DFT results

compound  symmetry  method  average Bader volume of Ba [Å3]  average Bader volume of Sr [Å3]  average Bader volume of Rh [Å3]  average Bader volume of P [Å3]
RhSrBaP  Amm2, #38  r2SCAN+rVV10  28.1  20.5  28.5  29.0